Simulation summary

the reaction MoBr4* + SiI3* → MoBr3* + SiBrI3* on Si-terminated Mo5Si3(110)
functional: optB88-vdW//rev-vdW-DF2
remark: this method puts whole depositions too far uphill
reaction energy for separately adsorbed reactants and products: -1.68 eV

RuF5(ads) → RuF4(ads) + F(ads) on Ru(0001) at a H precoverage of 11.8 nm⁻², 1.02 nm² surface supercell
functional: harmonic transition-state theory on optB88-vdW//rev-vdW-DF2
remark: the same calculation in rev-vdW-DF2 missed its lab check on clean surfaces' barriers; may be too fast, as any rise to the separated fragments isn't counted
log10(k_f/s⁻¹) at 200 °C: 10.0
log10(k_f/s⁻¹) at 300 °C: 10.6
log10(k_f/s⁻¹) at 400 °C: 11.1
log10 of the reactive sticking coefficient at 300 °C, neglecting site blocking by the layer: 0.0

sinoite (Si2N2O), manganese at the silicon position (Mn(Si)), charge +1, spin 1, about C1 symmetry, nucleus: Si with 1 O at 1.61 Å and 3 N at 1.71 to 1.76 Å, 3.12 Å from the atom with the most spin
functional: r2SCAN on HSE06 geometries
remark: the isotropic part lacks core polarization
²⁹Si a_iso: -7.77 MHz
axial component b of the ²⁹Si hyperfine tensor (A∥ = a + 2b): -1.02 MHz

pristine Ti(0001), ordered monolayer of the thiol C12H26S (R-SH → RS* + ½ H2, R = dodecyl), 3.85 molecules/nm², 2 per cell
functional: optB88-vdW on rev-vdW-DF2 geometries
remark: not checked against measurements; r2SCAN+rVV10's magnetism here may be an artefact; noisy by about 0.05 eV
work function of the bare surface: 4.58 eV

splitting of surface-bound H2O2 into surface-bound OOH and one hydrogen adatom on rhodium (111) precovered with methylcyclopentadienyl at an areal density of 1.9 nm⁻², 1.57 nm² surface supercell
functional: optB88-vdW//rev-vdW-DF2
remark: the same calculation in rev-vdW-DF2 missed its lab check on clean surfaces' barriers; any barrier to entering the layer is left out
energy of the activated complex relative to the reactant in the gas phase: -0.26 eV

SiO2/Si(001) stack, O atom (bonded to 2 Si at 1.64 Å with an angle of 154°; 3.8 Å from the defect's centre; 0.3 Å into the Si from the interface) at a Si dangling bond (backed by three Si, a model of the Pb1 centre) with added S (charge -1; at the interface) in a stack
functional: HSE06 ΔSCF
remark: atoms' shifts narrowly missed their lab check; one small model of the interface; includes this model's interface dipole
O 1s core-level shift with respect to the mean binding energy in the interior of a-SiO2 without the defect: -1.84 eV

reaction Ni(tmeda)Cl2* → Ni(tmeda)Cl* + Cl* on Al/Ni-terminated NiAl(110) precovered with 6.1 Cl per nm², 1.64 nm² cell, tmeda: tetramethylethylenediamine
functional: RPBE//rev-vdW-DF2
remark: the barrier may be too high, as the path starts above the reactants' lowest state; the layer rearranges into a higher form than its reference, and a lower one may exist; the search may have missed a lower arrangement of the layer; any barrier to entering the layer is left out; no saddle was found on the path; may be bound too weakly, as this method favours another spin
E_max of the proposed path vs. gas-phase reactant: 1.35 eV

the aqueous cleavage of the Si-N bond of Si(OH)3-NHSiH3 (a cluster model of silicon nitride) by H3PO4, 1 further explicit water, etchant at 1 mol/L, associative path
functional: ωB97M-V/SMD//B3LYP-D4
remark: this method missed its lab check
electronic energy of the entrance-channel complex relative to the separated-reactant asymptote: -46.6 kJ mol⁻¹
electronic energy of TS1 (Si–O bond formation) relative to the isolated reactants: -37.4 kJ mol⁻¹
relative electronic energy of the adduct intermediate (separated reactants set to zero): -82.8 kJ mol⁻¹
E_el(TS2, Si–N cleavage) − E_el(separated reactants): -56.0 kJ mol⁻¹
electronic energy of the post-reaction complex with respect to the separated reactants: -102.9 kJ mol⁻¹

CoSi [P213], B20 structure, in shear on (001) along [110], other stresses relaxed
functional: r2SCAN meta-GGA
τ_true at shear strain γ = 1.4%: 1.90 GPa
τ_true at shear strain γ = 3.5%: 4.71 GPa
τ_true at shear strain γ = 7%: 9.26 GPa
τ_true at shear strain γ = 10.5%: 13.5 GPa
τ_true at shear strain γ = 14%: 17.2 GPa
τ_true at shear strain γ = 17.5%: 20.3 GPa

Hf0.5Zr0.5O2:K (Pca2₁, 6.25% cation-site substitution, 4.69% of O sites vacant for charge balance), stress-free, Hf15Zr15K2O61 SQS supercell, one configuration
functional: DFT (PBEsol)
remark: not checked against measurements; a more distorted form of the stress-free polar phase is lower
mean electronic dielectric constant: 5.14

ZnGaInO4 [P2/m, no. 10], pair made of a vacancy on the indium sublattice and hafnium at the indium position (V(In)–Hf(In)), Ga and Zn ordered in rows, charge -1, spin 1/2, on the In site with 6 O at a mean 2.19 Å and the In site with 6 O at a mean 2.19 Å, about C1 symmetry, nucleus: In with 6 O at 2.11 to 2.26 Å, 3.99 Å from the atom with the most spin
functional: r2SCAN on HSE06 geometries
spin density integrated over the atom's Voronoi cell: 0.000 electrons

GeS2 glass, one Kr atom, at the migration bottleneck of one glass model, centred 1.94 Å from the nearest atom before gas insertion, tightest contact 3.22 Å from guest Kr to host S
functional: r2SCAN+rVV10
remark: not checked against measurements; a learned potential made the glass
bottleneck energy of the easiest permeation path through the glass, relative to the permeant in vacuum: 1.01 eV
percolation barrier for diffusion through the glass, measured from the deepest site: 1.18 eV
change in the permeation barrier due to zero-point motion: 0.01 eV

HfO2/SiO2/Si(001), Hf atom (bonded to 6 O at 2.02 to 2.31 Å; 2.2 Å from the defect's centre; 1.3 Å into the amorphous HfO2 from the SiO2/HfO2 interface nearest the channel's upper face) at an O vacancy (charge +2; 0.1 Å into the amorphous HfO2 from the SiO2/HfO2 interface nearest the channel's upper face) in a stack
functional: r2SCAN ΔSCF on HSE06 geometries
remark: atoms' shifts narrowly missed their lab check; one small model of the interface; includes a wider rearrangement of the stack; atoms move off their sites; a final state kept from drawing electrons into an empty level; the frozen core made Hf's shifts 21% too large in test molecules
Hf 4f core-level shift with respect to the mean binding energy in the interior of a-HfO2 without the defect: 0.33 eV

initially bare α-Al2O3(0001), then modified (O replaced by 2 F: 5.1 per nm²), recoil ejection of AlF from the surface, kick along the outward normal to the group AlF as a whole, which has 2 Al-O and 2 Al-F bonds to the surface and whose Al lies 1.15 Å below the highest atom, 1.37 nm² cell at 0 K
functional: HSE06 on r2SCAN geometries
remark: not checked against measurements
neutral AlF removal energy at frozen geometry: 11.57 eV

rutile SnO2, carbon at the oxygen position (C(O)), charge +3, spin 1/2, about C1 symmetry, nucleus: Sn with 6 O at 1.98 to 2.29 Å, 3.16 Å from the atom with the most spin
functional: PBEsol on HSE06 geometries
remark: this charge is never the stable one; a lower, rearranged state exists
spin density integrated over the atom's Voronoi cell: 0.004 electrons

CuAl2 [I4/mcm], randomly placed interstitial B atoms, 6.2 per 100 lattice sites
functional: DFT (PBEsol)
remark: the interstitials may not be on their most stable site
shortest B–B distance: 3.37 Å
shortest B–Cu distance: 2.08 Å
shortest B–Al distance: 2.04 Å
shortest Cu–Cu distance: 2.34 Å
shortest Cu–Al distance: 2.38 Å
shortest Al–Al distance: 2.52 Å

TaN [P-62m, no. 189], vacancy-mediated gallium diffusion, substitutional on the Ta site, paired with V_Ta
functional: RPBE on r2SCAN geometries
remark: the same calculation in r2SCAN missed its lab check; may not be converged with the cell's size
Q at fixed vacancy concentration: 4.32 eV

NH3* + F* → NH2* + HF* on the Si-terminated HfSi(210) surface (b < c < a)
functional: rev-vdW-DF2
remark: not checked against measurements
reaction energy for separately adsorbed reactants and products: 1.59 eV

gaseous ZnEt2(OH2), name: aquadiethylzinc
functional: binary-encounter-Bethe (BEB) theory on G0W0 levels//ωB97X-D3(BJ)
remark: not checked against measurements
total electron-impact ionization cross section Q_ion(70 eV): 18.1 Å²
total electron-impact ionization cross section Q_ion(100 eV): 17.9 Å²
total electron-impact ionization cross section Q_ion(200 eV): 14.8 Å²
total electron-impact ionization cross section Q_ion(500 eV): 9.15 Å²
total electron-impact ionization cross section Q_ion(1000 eV): 5.72 Å²

one oxygen atom introduced into the amorphous Ru80P20 structure, in one cell, at the highest saddle of the easiest endless path, with nearby atoms Ru 1.98, Ru 1.98, Ru 1.98, Ru 2.02, Ru 2.41 Å away, without zero-point energy
functional: r2SCAN meta-GGA
remark: not checked against measurements; for H in metallic glasses such barriers are mostly above the measured ones; a learned potential made the glass
per-atom permeation barrier with respect to gaseous triplet O2: 0.65 eV
activation energy for diffusion Q_d: 1.53 eV

amorphous In-Ga-Zn oxide (In:Ga:Zn = 1:2:1), O atom (bonded to 2 In, 1 Ga and 1 Zn; 3.27 Å from the defect) at interstitial H (charge -1; as H on metal; nearest metals Zn at 1.7 Å, Ga at 1.9 Å, Zn at 2.4 Å, Ga at 2.5 Å and In at 3.4 Å)
functional: r2SCAN meta-GGA
remark: not checked against measurements; a learned potential made the glass; usually not the lowest form at this charge; without the cell's charged background, about 0.2 eV higher per unit of positive charge; with the core hole its sign may differ
O 1s XPS binding energy shift (initial-state approximation) referenced to the mean of all O sites in the defect-free film: -0.45 eV
O 1s binding energy shift in the initial-state approximation, relative to the same atom without the defect: 0.00 eV

bilayer of α-In2Se3-type Al2Te3 (fourfold side up) on α-In2Se3-type Al2Te3 (fourfold side down) in AbBcA AbCcA stacking, stacking listed bottom to top, anions in uppercase
functional: r2SCAN+rVV10
remark: not checked against measurements
energy above the AbBcA BcAaB stacking: 90.33 meV per unit cell
vertical separation between the closest atomic planes of neighboring layers: 4.304 Å

clean wurtzite ZnO(10-10) slab, ordered monolayer of the thiol C11H22S (R-SH → RS* + H*, R = undec-10-enyl, H* on a surface anion), 2.98 molecules/nm², 1 per cell
functional: r2SCAN+rVV10 on rev-vdW-DF2 geometries
remark: not checked against measurements
reaction energy per molecule relative to the uncoated surface and gas-phase molecules (negative = favorable): -2.90 eV

pristine Mo(110), C atom (bonded to 3 H and N; one of 6 alike) of intact adsorbed HfCp(NMe2)3, adsorbed at an areal density of 0.89/nm²
functional: r2SCAN on r2SCAN+rVV10 geometries
remark: partly dissociated, with a bond stretched by over 18%
Bader atomic charge q(C) in the electronic ground state: 0.36 e
range of initial-state C 1s core-level shifts among like atoms (max − min): 0.57 eV